DFT results

r2SCAN+rVV10 gives polar orthorhombic HfO₂ (space group Pca2_1) with 6.25% of the cations replaced by Al and 6.25% by V (stress-free, one quasi-random Hf28Al2V2O64 cell, uniform polarization reversal with the polar and spacer layers swapping roles) a volume per cation site at the transition state of 34.16 Å^3 and a calculated electronic band gap (at the transition state) of 2.29 eV.